1. α-Ga2O3 (R-3c), interstitial Ni, charge +2, 2 unpaired electrons, no free-carrier scattering, 1e20 defects/cm³, averaged over directions: PBEsol (partly with r2SCAN force constants) + T-matrix and Boltzmann transport (remark: the same calculation in r2SCAN missed its lab check on dopants that give free carriers; the defect's scattering is probably a little low; leaves out scattering by the defect's spin or reorientation) lattice thermal conductivity at 200 K 18.9 W/(m K), lattice thermal conductivity at 400 K 9.37 W/(m K), lattice thermal conductivity at 600 K 6.43 W/(m K)